Calculated properties

## CsYCdCl6 [P312]
DFT (PBEsol) results
electron effective mass m*: 0.74 m_0

## Ta₄Ga₃Al intermetallic [Pmm2]
optB86b-vdW results
density of electronic states g(E) within roughly 0.2 eV on either side of the Fermi level: 0.235 states/eV per atom

## CuAgIrBr₆ (copper silver iridium bromide) [R3], +2.4% biaxial strain in (0001), no Poisson relaxation
optPBE-vdW results
theoretical energy gap: 0.00 eV

## AuInGeSe₄ [I4̄]
DFT-LDA results
remark: doubtful: it includes the strain energy of another functional's geometry
enthalpy of formation: -0.25 eV per atom

## SrY₃Mg₄ intermetallic [P4/mmm]
HISS results
theoretical energy gap: 0.00 eV

## TiCoPtAl intermetallic [F4̄3m]
r2SCAN meta-GGA results
magnetic moment: 0.50 μB/atom

## Ba3AlO4F [I4/mcm]
SevenNet-l3i5 (machine-learned potential) results
B_0: 76 GPa

## Li₃AgSc₄Se₈ (lithium silver scandium selenide) [P3̄m1]
DFT (PBEsol) results
enthalpy of formation: -1.49 eV per atom

## Hg₂ZnSb₂ (mercury zinc antimonide) [P3m1], biaxial ε_∥ = +1%, (0001) plane
HSE06 hybrid DFT results
density of electronic states g(E) within roughly 0.2 eV on either side of the Fermi level: 0.316 states/eV per atom

## Zr₂SnSe₆ (zirconium tin selenide) [P3̄1m]
optB88-vdW results
polycrystalline shear modulus in the Voigt-Reuss-Hill approximation: 17.62 GPa
Young's modulus (Voigt–Reuss–Hill average): 45.32 GPa
elastic constant C11: 89.37 GPa
elastic constant C12: 28.58 GPa
elastic constant C13: 18.97 GPa
elastic constant C33: 37.87 GPa

## Ti₂Cr₂CN₃ [Cmm2]
SCAN+rVV10 results
density of electronic states g(E) within roughly 0.4 eV on either side of the Fermi level: 0.259 states/eV per atom
largest single-site spin moment (m_max): 2.507 Bohr magnetons

## In₃GaSe₃S [R3m], [112̄0], [0001] shear strain component = +3.6%
r2SCAN+D3(BJ) results
electron effective mass m*: 0.13 m_0

## CsRbNiC2 [P-6m2]
MACE-MPA-0 (machine-learned potential) results
volume: 26.2 Å³ per atom

## tetragonal CHN [I4mm], at 4 GPa
rVV10 results
electron effective mass m*: 1.13 m_0

## Ti₃Mo₄ intermetallic [I4/mmm], biaxial ε_∥ = -1.6%, (001) plane
DFT (PBEsol) results
volume: 15.3 Å³ per atom

## Sc4CoAg3 [P4/mmm], +3.6% uniaxial strain along [001]
AM05 results
magnetic moment: 0.00 μB/atom

## Ca₂CrO₄ (calcium chromium oxide) [I4/mmm], [110], [001] shear strain component = +3%
DFT (PBEsol) results
density of electronic states g(E) within roughly 0.2 eV on either side of the Fermi level: 0.324 states/eV per atom
electron spin polarization in an energy window around E_F: 85.36 %
largest single-site spin moment (m_max): 1.616 Bohr magnetons
strain-induced change in total energy: 2.779 meV/atom
shear stress component: 2.594 GPa

## SrYGa₈ intermetallic [C2/m]
MACE-MPA-0 (machine-learned potential) results
remark: doubtful: it relaxed to a cell whose proportions differ from the given one's by over 8%
B_0: 46 GPa

## Al₅GaSb₅As [P1]
PET-OMAD-S+D3(BJ) (machine-learned potential) results
B_0: 57 GPa

## Ta₈Ru₃In intermetallic [P4/mmm]
HSE06 hybrid DFT results
density of electronic states g(E) within roughly 0.4 eV on either side of the Fermi level: 0.643 states/eV per atom

## Ta₂MoS₅Se [Cm], [100], [010] shear strain component = +4.5%
r2SCAN-L results
density of electronic states g(E) within roughly 0.2 eV on either side of the Fermi level: 0.631 states/eV per atom

## Sc₂Cu₄SiGeC₂ [Amm2]
PET-OMat-S (machine-learned potential) results
remark: without LO-TO splitting
highest Γ-point phonon frequency: 694 cm⁻¹

## In4GaP4As [I-4m2]
GFN1-xTB (tight binding) results
remark: without LO-TO splitting
highest Γ-point phonon frequency: 361 cm⁻¹

## HfV₃SiC₂ [Cmcm]
HSE06 hybrid DFT results
theoretical energy gap: 0.00 eV